crystal & space group & case & functional & result \\
\hline
La$_3$Ta$_2$P$_2$N$_4$ & I4/mmm & - & r2SCAN & formation energy -1.6 eV per atom \\
RhGaGe & P2$_1$/m & - & r2SCAN & formation energy -0.3 eV per atom \\
CsMo$_3$Cl$_7$ & P-31c & (10-11) surface plane & r2SCAN+U+rVV10 & surface energy 0.2 J/m² \\
Li$_2$HgSnSe$_4$ & I-42m & - & r2SCAN+rVV10 & shear modulus 14 GPa; Young's modulus 37 GPa \\